First-principles data

BaMnCoP₂ [No. 119] was studied in PBEsol, where its electronic density of states near the Fermi level (within about 0.4 eV) equals 0.618 states/eV per atom, its GH equals 60.84 GPa, its E_Hill equals 151.0 GPa, its c11 equals 201.0 GPa, its c12 equals 65.65 GPa and its c13 equals 62.68 GPa.

Y2Se2Te [Immm] was studied in r²SCAN+SOC, where its formation energy equals -2.03 eV per atom.

MgZn2Hg2S3Se2 [C2] was studied in N12, where its directional harmonic mean hole mass ⟨1/mh*⟩⁻¹ equals 0.298 mₑ.

A (100)-cut slab of BaAg₃In (about 8 Å thick) was studied in PBEsol, where its a-axis length equals 4.998 Å, its lattice constant b equals 10.08 Å, its mean nearest-neighbour distance equals 2.841 Å and its vertical distance between the top and bottom atoms equals 5.352 Å.

The (001) surface of Sr₂SnS₃ [No. 15] (11.9 Å film) was studied in optB88-vdW (remark: doubtful: it includes the strain energy of another functional's geometry), where its surface formation energy equals 0.63 J/m^2.

Br replacing S (Br_S) (next to 3 Cd and 1 Mg) in MgCdSSe [No. 6] (1 in 8) was studied in optB88-vdW (remark: doubtful: it includes the strain energy of another functional's geometry), where its ΔE_sub equals 0.91 eV.

Within HISS, the (010) surface of La₂Mn₂CGe₂ [No. 12] (4.1 Å film) is found to have a magnetic moment of 1.16 μB per atom.

Within HSEsol, the (110) surface of CoPt₂Ni [No. 25] (6.5 Å film) (remark: doubtful: it includes the strain energy of another functional's geometry) is found to have a surface formation energy of 1.74 J/m^2.

A neutral Te monovacancy (V_Te) (site 5 of 5) in CdHg₅SeTe₅ [No. 1] (24-atom cell, from the pure elements) was studied in PBEsol+D3(BJ) (remark: doubtful: it includes the strain energy of another functional's geometry), where its energy of formation equals 1.66 eV.

GaBSi4P2 [I-4] was studied in LDA, where its calculated bandgap equals 0.20 eV.

Within N12, SrCa₂In₄O₉ [No. 155] (remark: doubtful: the cell and its end members may not have kept one structure) is found to have a mixing enthalpy with respect to R32 Sr₃In₄O₉ and R32 Ca₃In₄O₉ of -1.469 meV per atom.

The (100) surface of MoAl [No. 129] (6.4 Å film) was studied in r²SCAN+SOC, where its electronic density of states near the Fermi level (within about 0.2 eV) equals 0.831 states/eV per atom.